First-principles data

With MACE-MPA-0 (machine-learned potential), we obtain for monoclinic FeVSi₂ (P2₁, no. 4) a formation energy from the elements of -0.43 eV/atom.
With DFT (PBE), we obtain for Ba2TiTaO6 (P4/mmm) (+2.25% shear strain between [100] and [001]) (remark: without LO-TO splitting) a highest optical phonon frequency at Γ of 584 1/cm.